Fr2EuAgBr6 [Fm-3m] by r²SCAN+rVV10 => Re(ε) at 633 nm 3.0, imaginary permittivity ε″ at 633 nm 0.28
Zn<sub>3</sub>Mg<sub>5</sub> [#140] by r2SCAN meta-GGA => Re(ε) at 633 nm -31, imaginary permittivity ε″ at 633 nm 15
Ga<sub>2</sub>MnSc<sub>6</sub> [#189] by r2SCAN meta-GGA => Re(ε) at 633 nm -0.08, imaginary permittivity ε″ at 633 nm 12
Ca3Au5 [P-62m] by r2SCAN meta-GGA => Re(ε) at 633 nm -9.2, imaginary permittivity ε″ at 633 nm 11
Y2NiAu3Ga4 [P-4m2] by r2SCAN meta-GGA => Re(ε) at 633 nm -5.0, imaginary permittivity ε″ at 633 nm 15
Sr3Ga2Al4 [C2/m] by r2SCAN meta-GGA => Re(ε) at 633 nm 4.5, imaginary permittivity ε″ at 633 nm 26
In<sub>3</sub>MnHf<sub>4</sub> [#123] by r2SCAN meta-GGA => Re(ε) at 633 nm 2.9, imaginary permittivity ε″ at 633 nm 17
La3Au4Sn2 [C2/m] by r2SCAN meta-GGA => Re(ε) at 633 nm -1.7, imaginary permittivity ε″ at 633 nm 18
IrRuTiHf [#216] by r2SCAN meta-GGA => Re(ε) at 633 nm 11, imaginary permittivity ε″ at 633 nm 19
PuCa<sub>4</sub>H<sub>10</sub> [#166] by r2SCAN meta-GGA => Re(ε) at 633 nm 2.7, imaginary permittivity ε″ at 633 nm 2.2
ZrLaS<sub>3</sub> [#63] by r2SCAN meta-GGA => Re(ε) at 633 nm 3.2, imaginary permittivity ε″ at 633 nm 3.5
Bi<sub>3</sub>Te<sub>4</sub> [#12] by r²SCAN+rVV10 => Re(ε) at 633 nm 18, imaginary permittivity ε″ at 633 nm 32
Au<sub>2</sub>PuSi<sub>2</sub> [#139] by r2SCAN meta-GGA => Re(ε) at 633 nm 1.5, imaginary permittivity ε″ at 633 nm 17
Au<sub>3</sub>Pt<sub>3</sub>Zr<sub>2</sub> [#155] by r2SCAN meta-GGA => Re(ε) at 633 nm 8.6, imaginary permittivity ε″ at 633 nm 23
Sn<sub>3</sub>Pd [#64] by r2SCAN meta-GGA => Re(ε) at 633 nm -14, imaginary permittivity ε″ at 633 nm 35
AlRh<sub>6</sub>V [#123] by r2SCAN meta-GGA => Re(ε) at 633 nm -22, imaginary permittivity ε″ at 633 nm 47
LaNbRuGe2 [I-4m2] by r2SCAN meta-GGA => Re(ε) at 633 nm 4.2, imaginary permittivity ε″ at 633 nm 20
Zn<sub>2</sub>Ba<sub>2</sub>GeSi [#187] by r2SCAN meta-GGA => Re(ε) at 633 nm 2.9, imaginary permittivity ε″ at 633 nm 13
ZnTi<sub>3</sub>N [#221] by r2SCAN meta-GGA => Re(ε) at 633 nm 2.2, imaginary permittivity ε″ at 633 nm 25
LaIrCuZn [R3m] by r2SCAN meta-GGA => Re(ε) at 633 nm -6.0, imaginary permittivity ε″ at 633 nm 23
Pt<sub>2</sub>Mg<sub>3</sub>Sc<sub>3</sub> [#189] by r2SCAN meta-GGA => Re(ε) at 633 nm -10, imaginary permittivity ε″ at 633 nm 16
SrPtZn4 [P-6m2] by r2SCAN meta-GGA => Re(ε) at 633 nm -11, imaginary permittivity ε″ at 633 nm 12
W<sub>2</sub>Nb<sub>5</sub>Ta<sub>5</sub> [#12] by r2SCAN meta-GGA => Re(ε) at 633 nm -0.82, imaginary permittivity ε″ at 633 nm 17
lanthanum metal [#191] by r2SCAN meta-GGA => Re(ε) at 633 nm -15, imaginary permittivity ε″ at 633 nm 25